Simulation summary

baddeleyite-type HfO2, Sr–Cu defect pair (Sr_{Hf}–Cu_{i}), charge +2, spin 1/2, about C1 symmetry, nucleus: Hf with 7 O at 2.01 to 2.45 Å, 2.04 Å from the atom with the most spin
functional: DD-PBE0 on HSE06 geometries
remark: the isotropic part lacks core polarization
¹⁷⁷Hf isotropic hyperfine parameter a_iso: -22.9 MHz
¹⁷⁷Hf anisotropic hyperfine parameter b (A∥ = a + 2b): -0.95 MHz

HfZrO4 [Pc], C on O's site next to F on O's site, polar orthorhombic phase, Hf and Zr in alternate (001) planes, charge -2, spin 1/2, on the O site with 1 Hf and 2 Zr at a mean 2.11 Å and the O site with 2 Hf and 2 Zr at a mean 2.19 Å, about C1 symmetry, nucleus: Hf with 7 O at 2.05 to 2.26 Å, 3.23 Å from the atom with the most spin
functional: PBEsol on HSE06 geometries
remark: hardly checked against measurements for such a metal; the isotropic part lacks core polarization
¹⁷⁷Hf isotropic hyperfine parameter a_iso: -4.17 MHz
¹⁷⁷Hf anisotropic hyperfine parameter b (A∥ = a + 2b): 3.23 MHz